| Formula | System | Method | Remark | Result |
|---|---|---|---|---|
| reaction H2* + Br* → HBr* + H* on N-terminated ε-TaN(10-11) | - | rev-vdW-DF2 | the barrier may be too low, as DFT didn't follow the whole path; a reactant or product has no intact minimum | H···H distance in the TS, breaking bond 1.58 Å; H-Br bond length in the transition state (forming bond) 1.89 Å; abs(ν_imag) at the TS, rigid slab 417 1/cm; net Bader charge of the adsorbate at the transition state -0.20 e |
| reaction H2* → 2 H* on Ru(0001) precovered with 2.9 tmm per nm² | 1.02 nm² cell, tmm: trimethylenemethane | rev-vdW-DF2 | - | H···H distance in the TS, breaking bond 1.06 Å; abs(ν_imag) at the TS, rigid slab 554 1/cm; net Bader charge of the adsorbate at the transition state -0.12 e; zero-point energy correction to the forward activation energy -0.06 eV |
| elementary step H2_ads → 2 H_ads at the Si-terminated NiSi2(111) surface | - | rev-vdW-DF2 | - | H···H distance in the TS, breaking bond 1.08 Å; abs(ν_imag) at the TS, rigid slab 1344 1/cm; net Bader charge of the adsorbate at the transition state -0.40 e; zero-point energy correction to the forward activation energy -0.03 eV |
| the reaction H2* + F* → HF* + H* on Si-terminated tetragonal MoSi2(112) | - | rev-vdW-DF2 | - | H···H distance in the TS, breaking bond 0.99 Å; H-F bond length in the transition state (forming bond) 1.23 Å; abs(ν_imag) at the TS, rigid slab 806 1/cm; net Bader charge of the adsorbate at the transition state -0.80 e; zero-point energy correction to the forward activation energy 0.04 eV |
| elementary step H2* → 2H* on Mo(110) with a H precoverage of 10.7 × 10¹⁴ atoms/cm² | surface cell area 1.12 nm² | rev-vdW-DF2 | - | H···H distance in the TS, breaking bond 1.04 Å; abs(ν_imag) at the TS, rigid slab 416 1/cm; net Bader charge of the adsorbate at the transition state -0.29 e; zero-point energy correction to the forward activation energy -0.07 eV |
| elementary step H2_ads → 2 H_ads at the Si-terminated TaSi2(10-12) surface | - | rev-vdW-DF2 | DFT didn't follow the whole path | H···H distance in the TS, breaking bond 0.78 Å; abs(ν_imag) at the TS, rigid slab 502 1/cm; net Bader charge of the adsorbate at the transition state -0.06 e; zero-point energy correction to the forward activation energy 0.06 eV |
| reaction H2* → 2 H* on Al/Sc-terminated Al3Sc(111) precovered with 13.8 N per nm² | surface cell area 1.16 nm² | rev-vdW-DF2 | the surface itself rearranges; counts from the reactant's rearranged layer; the layer is metastable | H···H distance in the TS, breaking bond 1.06 Å; abs(ν_imag) at the TS, rigid slab 937 1/cm; zero-point energy correction to the forward activation energy 0.01 eV |
| the reaction H2* → 2 H* on Si-terminated C49-TiSi2(021) (axes a < c < b) | - | rev-vdW-DF2 | DFT didn't follow the whole path | H···H distance in the TS, breaking bond 0.77 Å; abs(ν_imag) at the TS, rigid slab 297 1/cm; net Bader charge of the adsorbate at the transition state -0.04 e; zero-point energy correction to the forward activation energy 0.04 eV |
| reaction H2* → 2 H* on Al-terminated RuAl(100) precovered with 14.9 F per nm² | surface cell area 1.07 nm² | rev-vdW-DF2 | the surface itself rearranges | H···H distance in the TS, breaking bond 1.14 Å; abs(ν_imag) at the TS, rigid slab 1018 1/cm; net Bader charge of the adsorbate at the transition state -0.53 e; zero-point energy correction to the forward activation energy 0.00 eV |
| the reaction H2* → 2 H* on Al/Co-terminated CoAl(110) | - | rev-vdW-DF2 | it probably has a faster way to split; the saddle is mainly another motion than the bond's breaking | H···H distance in the TS, breaking bond 0.76 Å; abs(ν_imag) at the TS, rigid slab 291 1/cm; net Bader charge of the adsorbate at the transition state -0.02 e; zero-point energy correction to the forward activation energy 0.01 eV |
| H2(a) → 2 H(a) over Ir(211) | - | rev-vdW-DF2 | it probably has a faster way to split; the saddle is mainly another motion than the bond's breaking | H···H distance in the TS, breaking bond 0.77 Å; abs(ν_imag) at the TS, rigid slab 330 1/cm; net Bader charge of the adsorbate at the transition state 0.02 e; zero-point energy correction to the forward activation energy 0.01 eV |
| reaction H2* → 2 H* on Al-terminated θ-CuAl2(001) precovered with 2.7 (Cp) per nm² | surface cell area 1.83 nm² | rev-vdW-DF2 | - | H···H distance in the TS, breaking bond 1.19 Å; abs(ν_imag) at the TS, rigid slab 1149 1/cm; net Bader charge of the adsorbate at the transition state -0.66 e; zero-point energy correction to the forward activation energy -0.05 eV |
| elementary step *H2 → 2 *H on Rh(111) in the presence of 2.5 adsorbed EtCp per nm² | surface cell area 1.57 nm² | rev-vdW-DF2 | - | H···H distance in the TS, breaking bond 1.02 Å; abs(ν_imag) at the TS, rigid slab 151 1/cm; net Bader charge of the adsorbate at the transition state -0.04 e; zero-point energy correction to the forward activation energy -0.01 eV |
| reaction H2* + Cl* → HCl* + H* on Mo/N-terminated β-Mo2N(001) | - | rev-vdW-DF2 | - | H···H distance in the TS, breaking bond 2.20 Å; H-Cl bond length in the transition state (forming bond) 1.32 Å; abs(ν_imag) at the TS, rigid slab 238 1/cm; net Bader charge of the adsorbate at the transition state -0.46 e; zero-point energy correction to the forward activation energy -0.12 eV |
| the reaction H2* → 2 H* on Al/Ni-terminated NiAl(110) precovered with 12.8 Al per nm² | 0.94 nm² cell | rev-vdW-DF2 | - | H···H distance in the TS, breaking bond 1.10 Å; abs(ν_imag) at the TS, rigid slab 1248 1/cm; net Bader charge of the adsorbate at the transition state -0.86 e; zero-point energy correction to the forward activation energy -0.03 eV |
| surface reaction H2_ads + F_ads → HF_ads + H_ads on W(110) | - | rev-vdW-DF2 | - | H···H distance in the TS, breaking bond 1.17 Å; H-F bond length in the transition state (forming bond) 1.08 Å; abs(ν_imag) at the TS, rigid slab 336 1/cm; net Bader charge of the adsorbate at the transition state -0.58 e; zero-point energy correction to the forward activation energy -0.01 eV |